Computed values

In experiments on WN (δ, WC-type, P-6m2), the formation enthalpy is -24.5 kJ/mol (298 K). At the DFT-PBEsol level, WN (space group P6₃/mmc, hexagonal) shows a formation enthalpy of -0.40 eV atom⁻¹.
According to RPBE, the Ga₂AlP₂As (112̄0) surface (space group P3m1, trigonal) (7.8-Å-thick slab) (remark: doubtful: it includes the strain energy of another functional's geometry) has an E_surf of 0.62 J/m².
According to DFT (r2SCAN), a neutral copper vacancy defect (Vac_Cu) in CuFeMn₂O₆ (space group R3, rhombohedral) (periodic cell with 40 atoms) has a total spin magnetic moment of the cell of 5 μ_B and a maximum spin magnetic moment on a single atom of 3.708 μ_B.
According to AM05, the MoCo (101) surface (space group P4/mmm, tetragonal) (8.5-Å-thick slab) has a calculated E_gap of 0.00 eV.
According to AM05, a neutral silicon self-interstitial (Siᵢ) in GeSi₁₁ (space group Cm, monoclinic) (supercell of 36 atoms, under silicon-rich conditions) (remark: doubtful) has an E_f of 2.69 eV.
At the PET-OMat-S (machine-learned potential) level, Hg2ZnTe3 (space group Imm2) shows a formation enthalpy of -0.26 eV atom⁻¹.
According to DFT-PBE, the MnP-type MoAs (001) surface (space group Pnma, orthorhombic) (9.6-Å-thick slab) has a vacuum work function of 4.63 eV.
At the vdW-DF-cx level, a sheet of Hf3S4Se2 (space group Cm) (1 layer) (remark: doubtful) shows a CBM effective mass of 0.38 m_0.
At the MACE-MPA-0 (machine-learned potential) level, InGaO₃ (space group R32, rhombohedral) shows a shear modulus (VRH average) of 71.91 GPa, an aggregate Young's modulus Y (VRH) of 189.5 GPa, a C11 of 293.0 GPa, a C12 of 147.7 GPa, a C13 of 109.0 GPa and a C33 of 254.1 GPa.
At the LDA+U level, substitutional fluorine on the oxygen site (F_O) in TiO₂ (space group Fd3̄m, cubic) (doped with 25% fluorine) shows a total spin magnetic moment of the cell of 1 μ_B and a maximum spin magnetic moment on a single atom of 0.379 μ_B.
According to PET-OMAD-S+D3(BJ) (machine-learned potential), the AlB₂N₃ (100) surface (space group I4̄m2, tetragonal) (8.1-Å-thick slab) has an E_surf of 2.58 J/m².
According to PET-OMat-S (machine-learned potential), PdPtCu6 (space group Fm-3m) has a mean atomic volume of 12.8 Å^3/atom.